First-principles data

Crystal & Space group & lab value & Theory & Remark & Energy of formation [eV per atom] \\
\hline
Al$_4$CuSi & R$\bar{3}$m, #166 & - & LDA & doubtful: it includes the strain energy of another functional's geometry & -0.07 \\
Al$_2$Si & P4/nmm, #129 & - & vdW-DF3-opt1 & - & 0.13 \\
TiZrPbSe6 & R3 & - & optB88-vdW & doubtful: it includes the strain energy of another functional's geometry & -0.89 \\
Ga$_2$AlNAs$_2$ & Imm2, #44 & - & PET-MAD-S 1.6 (machine-learned potential) & - & -0.40 \\
AlNi$_2$Si$_2$ & P$\bar{3}$m1, #164 & - & r²SCAN+rVV10 & - & -0.43 \\
M-Ta$_3$LiO$_8$ & - & - & LDA & doubtful: it includes the strain energy of another functional's geometry & -3.24 \\
BiCa$_2$K$_2$As & P4mm, #99 & - & r2SCAN & - & -0.94 \\
SnCuTi$_2$ & P4/mmm, #123 & - & LAK & - & -0.15 \\
La2CaTiO6 & R-3 & - & PBEsol & - & -3.38 \\
TiBaO$_3$ & R$\bar{3}$, #148 & TiBaO3 (P4mm): formation enthalpy = -394.8 kcal/mol & r2SCAN & - & -3.27 \\
BaPdO3 & P63/mmc & - & LDA & doubtful: it includes the strain energy of another functional's geometry & -1.75 \\
ScZn2 & P6/mmm & - & optB88-vdW & doubtful: it includes the strain energy of another functional's geometry & -0.41 \\
ordered YZrIr$_2$Al$_{0.5}$Ga$_{0.5}$ & C222, #21 & - & WC & doubtful: it includes the strain energy of another functional's geometry & -0.79 \\
ZnCo$_2$Fe & Fm$\bar{3}$m, #225 & - & PBEsol & - & -0.04 \\
BSi$_2$Bi & I$\bar{4}$2d, #122 & - & HSE06 & doubtful: it includes the strain energy of another functional's geometry & 0.30 \\
LuSeF & P4/nmm, #129 & - & r2SCAN & - & -3.06 \\
PdCs$_2$S$_2$ & Immm, #71 & - & RPA@r²SCAN & - & -1.13 \\
AgBa$_2$Sb & R3m, #160 & - & TPSS & doubtful: it includes the strain energy of another functional's geometry & -0.58 \\
Ga$_3$Ag$_2$Ba & P6/mmm, #191 & - & vdW-DF3-opt1 & - & -0.30 \\
Rb$_5$H$_4$Cl & Immm, #71 & - & SevenNet-0 (machine-learned potential) & - & -0.51 \\
Cs$_4$IF$_3$ & Pm$\bar{3}$m, #221 & - & LDA & - & -2.47 \\
AuIn2Sn2Sb & R-3m & - & LDA & - & -0.05 \\
Hg$_3$Cd$_3$Se$_2$Te$_2$S$_2$ & Cm, #8 & - & r²SCAN+rVV10 & - & -0.43 \\
NbHf & Fd$\bar{3}$m, #227 & - & RPA@r²SCAN & doubtful: it includes the strain energy of another functional's geometry & 0.14 \\